First-principles data

The reaction Sn-O + H2 → Sn-H + H-O of one molecule with one Sn-O bond in ZnSnO3 in non-crystalline form (at one 2.11 Å bond picked for a low transition state, with the attacked Sn bonded to 6 O, and the leaving O to 1 Zn and 2 Sn at angles of 116° and 133° to the bond, before the molecule comes) was studied in r²SCAN+rVV10 (remark: a learned potential made the glass), where its partial charge of the attacked tin from Bader analysis equals 2.56 e and its Bader charge of the leaving oxygen equals -1.29 e.